Computed values

When the point defect In_Al (7-fold site) in intermetallic Mg2La3Al7 (R-3m) (1 in 28) is calculated with DFT-LDA, the density of states within about 0.4 eV of the Fermi level is 0.404 states/eV per atom.
When a neutral Cu vacancy in Pd7Cu (Fm-3m) (32-atom cell) is calculated with r2SCAN meta-GGA (remark: doubtful), the density of states within about 0.4 eV of the Fermi level is 1.352 states/eV per atom.